1. ordered Sn₀.₅Ge₀.₅O₂ in #164, +2% biaxial strain in the (0001) plane: rVV10 strain energy 10.48 meV/atom, average in-plane stress (tensile positive) 6.676 GPa
2. Be₂YNbSi₂ in #164, +1% biaxial strain in the (0001) plane: MACE-MPA-0 (machine-learned potential) strain energy 2.550 meV/atom, average in-plane stress (tensile positive) 2.693 GPa
3. cesium silver antimony chloride double perovskite, +3% biaxial strain in the (001) plane, other dimensions held: PET-OMat-S (machine-learned potential) strain energy 7.421 meV/atom, average in-plane stress (tensile positive) 1.108 GPa
4. ZrGeO₄ (zirconium germanate) in #119, -1.5% biaxial strain in the (110) plane: DFT (LDA) strain energy 4.062 meV/atom, average in-plane stress (tensile positive) -3.492 GPa
5. YInF₆ in #123, +0.75% biaxial strain in the (110) plane: DFT-r2SCAN strain energy 0.898 meV/atom, average in-plane stress (tensile positive) 0.982 GPa
6. Pd₃Ni₅ in #10, +1.5% shear strain between [100] and [010]: MEAM (force field) strain energy 0.707 meV/atom, tangential stress 1.196 GPa
7. HfWTi₂O₈ in #65, -3% uniaxial strain along [100], other dimensions held: DFT-PBEsol (remark: doubtful) strain energy 16.86 meV/atom, stress along the uniaxial loading direction (positive for tension) -16.94 GPa
8. LiZnSb (lithium zinc antimonide) in #129, +0.5% biaxial strain in the (100) plane: MACE-MPA-0 (machine-learned potential) strain energy 0.157 meV/atom, average in-plane stress (tensile positive) 0.241 GPa
9. MgZn₅O₆ in #156, +2% biaxial strain in the (0001) plane, other dimensions held: PET-OMat-S+D3(BJ) (machine-learned potential) strain energy 8.567 meV/atom, average in-plane stress (tensile positive) 5.532 GPa
10. PbSi₅N₈ in #166, +4.5% biaxial strain in the (0001) plane, other dimensions held: DFT-r2SCAN strain energy 74.98 meV/atom, average in-plane stress (tensile positive) 25.75 GPa
11. ordered In₀.₅Ga₀.₅AlO₃ in #146, +2% biaxial strain in the (0001) plane: DFT-PBE strain energy 10.45 meV/atom, average in-plane stress (tensile positive) 8.359 GPa
12. GaAl₅As₆ in #25, +2% uniaxial strain along [010], other dimensions held: GFN1-xTB (tight binding) strain energy 2.875 meV/atom, stress along the uniaxial loading direction (positive for tension) 2.038 GPa